[Rh(C$_2$H$_4$NO$_2$)(H$_2$O)$_4$]2+ cation in aqueous media, octahedral, singlet, ligand bound by 1 amine N and 1 carboxyl O; ligand, in any protonation state: glycinate
functional: B3LYP-D4/C-PCM with 12 explicit outer waters
remark: a structure keeps a stray imaginary mode
mean coordination bond length ⟨Rh–O(carboxyl)⟩: 1.984 angstrom
mean length of the Rh–N bonds to the ligand's amine donors: 2.024 angstrom
average rhodium–water bond length: 2.081 angstrom
hydrogen-bond number N$_{HB}$ (donor: solute, acceptor: outer waters): 10
total number of HBs accepted from the outer solvating waters: 3